First-principles data

La2Mn2O3Se2 (I4/mmm, no. 139) / r²SCAN / highest mode slope 2.9 cm-1/GPa / highest mode Gruneisen parameter 0.49 / least Gruneisen parameter of modes from 50 cm-1 -1.17 / bulk modulus 77 GPa